hexagonal BaMgOPo in P6_3mc, no. 186; HISS+SOC; calculated bandgap energy 2.0 eV
trigonal NbMoSe3Te in P3m1, no. 156, (0001) in-plane biaxial strain of -1%; HISS+SOC; calculated bandgap energy 0.0 eV